Simulation summary

| compound | symmetry | functional | E(lowest unoccupied d) − E_CBM (G₀W₀/HSE06) [eV] |
|---|---|---|---|
| potassium chromium disulfide | R-3m | spin-polarised G0W0@HSE06 | 0.00 |